Simulation summary

formula  case  functional  remark  result
GaN(0001) with three OH and one H<sub>2</sub>O per four top-layer Ga atoms, one on each  etch step *Ga + *OH + HCl(g) → *Ga-Cl + H2O(g) (HCl turning OH into H2O), 1.05 nm² cell  HSE06-D3(BJ)//r2SCAN+rVV10  not checked against measurements; other bonds change too; the polar slab has an unscreened field; the surface is metastable, as it has a lower form  reaction energy ΔE = E(separated products) − E(separated reactants) -0.35 eV; reaction energy to the adsorbed products, referenced to the separated reactants, excluding desorption -0.74 eV
AlI* + H* → Al* + HI* on the Mo(321) surface  -  optB88-vdW//rev-vdW-DF2  this method puts whole depositions too far uphill  reaction energy at infinite separation of the adsorbed species 2.12 eV
reaction Ru(MeCp)2* + O* → Ru(MeCp)* + cyclo[C(CH3)(O)CHCHCHCH]* on Ru(0001)  -  r2SCAN+rVV10//rev-vdW-DF2  this method puts whole depositions too far uphill  reaction energy at infinite separation of the adsorbed species -0.84 eV
bond-breaking step that turns adsorbed SiH<sub>2</sub>CH<sub>3</sub> into adsorbed SiHCH<sub>3</sub> plus hydrogen adatom on Co/Si-terminated CoSi(100)  -  r2SCAN+rVV10//rev-vdW-DF2  not checked against measurements; the slab's lower magnetic state isn't used  reaction energy at infinite separation of the adsorbed species -0.12 eV
amorphous phase of SiO<sub>2</sub>  reaction Si-O + H2 → Si-H + H-O of one molecule with one Si-O bond, at one 1.62 Å bond picked as typical, with the attacked Si bonded to 4 O, and the leaving O to 2 Si at an angle of 139° to the bond  r2SCAN on r2SCAN+rVV10 geometries  the same calculation in r2SCAN+rVV10 missed its lab check on reaction energies; a learned potential made the glass  reaction energy ΔE referenced to the isolated molecule and the bare glass, negative if favorable 1.61 eV
aminated (001) surface of monoclinic HfO<sub>2</sub>, with 3.8 bridging NH<sub>2</sub> and 3.8 bridging OH per nm²  etch step *Hf + *OH + HCl(g) → *Hf-Cl + H2O(g) (HCl turning OH into H2O), 1.06 nm² cell  HSE06-D3(BJ)//r2SCAN+rVV10  not checked against measurements; other bonds change too; the surface is metastable, as it has a lower form  reaction energy ΔE = E(separated products) − E(separated reactants) 0.58 eV; reaction energy to the adsorbed products, referenced to the separated reactants, excluding desorption -1.48 eV; product desorption energy 2.07 eV
W(CO)<sub>5</sub>* → W(CO)<sub>4</sub>* + CO* on W(110)  -  RPBE//rev-vdW-DF2  this method puts whole depositions too far uphill  reaction energy at infinite separation of the adsorbed species -0.06 eV
*SiHBr → *SiBr + *H on TaSi<sub>2</sub>(10-12) (Si-terminated)  -  optB88-vdW//rev-vdW-DF2  not checked against measurements; the surface itself rearranges  reaction energy at infinite separation of the adsorbed species -0.11 eV
a-Si<sub>3</sub>N<sub>4</sub> with an areal density of 4.3 per nm² for NH<sub>2</sub> and 4.3 per nm² for NH  reaction Co(CO)3(NO) → Co(CO)2(NO)* + CO, 1.16 nm² cell  r2SCAN+rVV10  not checked against measurements; its edge-sharing tetrahedra may be unusually reactive; one patch of a glass that a learned potential made; the slab has a lower form  energy of the adsorbed products relative to the separated reactants 0.06 eV; net reaction energy with reactants and products at infinite separation 0.29 eV; desorption energy of the gaseous by-product 0.23 eV
reaction RuCp2* → Ru(cyclo[CCHCHCHCH])(Cp)* + H* on Al-terminated RuAl(100)  -  rev-vdW-DF2  this method puts whole depositions too far uphill  reaction energy at infinite separation of the adsorbed species -1.51 eV
amorphous WO3 with 4.1 OH per nm² (a model of tungsten's native oxide), carrying the product of O-H* + Ru(EtCp)2 → O-Ru(EtCp)* + EtCpH  reaction Ru(EtCp)* + H2 → RuH* + EtCpH, 1.46 nm² cell  optB88-vdW//r2SCAN+rVV10  not checked against measurements; one patch of a glass that a learned potential made; the reference surface relaxed to a lower form  net reaction energy with reactants and products at infinite separation 2.77 eV
decomposition of surface-bound SiHF<sub>2</sub> to SiF<sub>2</sub>* and H* on Ru/Si-terminated CsCl-type RuSi (110)  -  optB88-vdW//rev-vdW-DF2  not checked against measurements  reaction energy at infinite separation of the adsorbed species 0.17 eV
reaction Ti(CH3)2Cp2* + H* → Ti(CH3)2(Cp)* + CpH* on Al-terminated Al3Ti(110)  -  RPBE//rev-vdW-DF2  this method puts whole depositions too far uphill  reaction energy at infinite separation of the adsorbed species 0.17 eV
reaction CpH* → (Cp)* + H* on Si-terminated hexagonal MoSi2(10-11)  -  rev-vdW-DF2  not checked against measurements  reaction energy at infinite separation of the adsorbed species 0.24 eV
non-crystalline Al<sub>2</sub>O<sub>3</sub> with 7.2 surface OH groups per square nanometer  reaction [C4H12NSi]* + Ru(tmm)(CO)3 → [C4H12NSi]Ru(tmm)(CO)2* + CO (Ru(tmm)(CO)3 = tricarbonyl(trimethylenemethane)ruthenium) at a full inhibitor layer of bis(dimethylamino)dimethylsilane (bound by SiMe2(NMe2)2 + H* → SiC4H12N* + C2H7N; 1.8 per nm²), 1.11 nm² cell  ωB97M-V//r2SCAN+rVV10  not checked against measurements; one patch of a glass that a learned potential made; the slab has a lower form  energy of the adsorbed products relative to the separated reactants 0.61 eV; net reaction energy with reactants and products at infinite separation 0.61 eV
carbon-bridged OSG (SiCOH) with bridging CH<sub>2</sub>:O = 1:3 (model Si<sub>32</sub>C<sub>16</sub>O<sub>48</sub>H<sub>32</sub>)  reaction Si-C + H2O → Si-OH + H-C of one molecule with one Si-C bond, at one 1.86 Å bond picked as typical, with the attacked Si bonded to 3 O and 1 C, and the leaving C to 2 H and 2 Si at angles of 106°, 109° and 117° to the bond  r2SCAN on r2SCAN+rVV10 geometries  the same calculation in r2SCAN+rVV10 missed its lab check on reaction energies; the glass is a bond-switching model  reaction energy ΔE referenced to the isolated molecule and the bare glass, negative if favorable -0.19 eV
the reaction SiClI* → SiI* + Cl* on Si-terminated MnP-type RhSi(011) (axes b < a < c)  -  optB88-vdW//rev-vdW-DF2  not checked against measurements  reaction energy at infinite separation of the adsorbed species 0.01 eV
non-crystalline TiO<sub>2</sub> with 4.1 surface OH groups per square nanometer  reaction [C6H6N]* + TiCl4 → Cl* + [C6H6N]TiCl3 at a full inhibitor layer of aniline (bound by aniline + OH* → C6H6N* + H2O; 2.7 per nm²), 1.46 nm² cell  optB88-vdW//r2SCAN+rVV10  not checked against measurements; one patch of a glass that a learned potential made  net reaction energy with reactants and products at infinite separation 0.23 eV
clean (111) facet of Cu  reaction RuO4 → RuO3* + O* at a full inhibitor layer of benzotriazole (bound by benzotriazole → C6H4N3* + ½ H2; 4.7 per nm²), 1.48 nm² cell  rev-vdW-DF2//r2SCAN+rVV10  not checked against measurements; the inhibitors move aside, over an unknown barrier  energy of the adsorbed products relative to the separated reactants -0.91 eV
otherwise clean Si(001)-2×1, with its top layer of Ge  reaction SiH2Cl* → SiHCl* + H* (decomposition of an adsorbed fragment; the group's H moves to a surface Ge atom that is three or more bonds from its site, and its Si atom bonds to a surface Ge atom that is three or more bonds from its site) at the two atoms of one dimer (Ge-SiH2Cl and Ge-Cl), 2.36 nm² cell  HSE06-D3(BJ)//r2SCAN+rVV10  not checked against measurements; a state with two lone dangling bonds may have a lower, spin-polarized form; other bonds change too  energy of reaction 1.35 eV
*CO<sub>2</sub> → *CO + *O on CH*-precovered Ir(111), 3.9 CH* nm⁻²  1.03 nm² cell  r2SCAN+rVV10//rev-vdW-DF2  not checked against measurements  reaction energy at infinite separation of the adsorbed species -0.51 eV
the reaction SiIOCH(CH2N(CH3)2)(CH3)* → dmap* + SiI* on Si-terminated NiSi2(111)  dmap: 1-dimethylamino-2-propoxide  r2SCAN+rVV10//rev-vdW-DF2  not checked against measurements  reaction energy at infinite separation of the adsorbed species -0.40 eV
HBr* dissociation to Br* + H* over the Si-terminated C54-TiSi<sub>2</sub>(111) slab  -  optB88-vdW//rev-vdW-DF2  not checked against measurements  reaction energy at infinite separation of the adsorbed species -1.17 eV
dissociation of Al(N(CH<sub>3</sub>)<sub>2</sub>)3Cl* into Al(N(CH<sub>3</sub>)<sub>2</sub>)2Cl* and N(CH<sub>3</sub>)<sub>2</sub>* on Al/Rh-terminated RhAl(110)  -  rev-vdW-DF2  this method puts whole depositions too far uphill  reaction energy at infinite separation of the adsorbed species -0.44 eV